Within optB88-vdW, a 2D slab of NbSnS₃Se [Cm] (1 layer) (remark: doubtful: it includes the strain energy of another functional's geometry) is found to have an enthalpy of formation of -0.71 eV per atom. Within LDA, Bi substituting for S (next to 3 Ti) in TiSnS4 [P-3m1] (under -1.2% of biaxial strain in the (0001) plane, 1 in 16) is found to have a calculated largest gap near E_F of 0.257 eV and a calculated gap between the highest occupied and lowest unoccupied levels of 0.000 eV. Within PBEsol, aluminum replacing germanium (site 6 of 7) in ordered Si₀.₂₅Ge₁.₇₅Mo [Pm] (14.3% Al) is found to have a N(E) within ~0.4 eV of E_F of 0.281 states/eV per atom. Sn substituting for Ga (next to 1 As and 3 P) in Ga3PAsSb [P3m1] (1 in 12) was studied in HSE06 (remark: doubtful), where its total spin moment per cell equals 0.000 μB and its highest spin moment of any atom equals 0.000 μB.